{"formula": "Ca₂PN₃", "sg": "Cmce, orthorhombic", "xc": "r2SCAN+D3(BJ)", "calculated direct gap Eg,dir [eV]": 3.164}
{"formula": "WPt5Zn4", "sg": "P4/mmm", "case": "(101) surface, 5.5 Å film", "xc": "hybrid DFT (HSE06)", "density of states within about 0.2 eV of the Fermi energy [states/eV per atom]": 0.324}
{"formula": "Mg₄PtPdGe₂", "case": "(11-20)-oriented slab, thickness: approx. 9 Å", "xc": "MGGAC", "remark": "doubtful", "workfunction [eV]": 4.21}
{"formula": "(11-20)-oriented BaCaIrGa surface", "sg": "R3m, rhombohedral", "case": "6.5 Å slab", "xc": "PET-OMat-S (machine-learned potential)", "surface formation energy [J/m²]": 0.53}
{"formula": "Ba₈Mg", "sg": "I4/mmm, tetragonal", "case": "neutral V_Ba (next to 13 Ba and 1 Mg), 27-atom simulation cell, Mg-rich chemical potentials", "xc": "DFT-PBEsol", "defect formation enthalpy ΔHf [eV]": 0.83}
{"formula": "Zr₂NbVO₈F₂", "sg": "Cm, monoclinic", "xc": "LDA+U", "electron effective mass [m₀]": 1.72}
{"formula": "PtPdAgB", "sg": "R3m", "case": "neutral B vacancy, 28-atom cell, from the pure elements", "xc": "DFT-PBEsol", "defect formation enthalpy ΔHf [eV]": 0.35}
{"formula": "W₂MoS₄Te₂", "case": "neutral Mo_Te (next to 1 Mo and 2 W) in a sheet, supercell size: 27 atoms", "xc": "DFT (r2SCAN)", "net magnetic moment of the simulation cell (spin only) [Bohr magnetons]": 2, "largest local spin magnetic moment μ_spin [Bohr magnetons]": 1.834}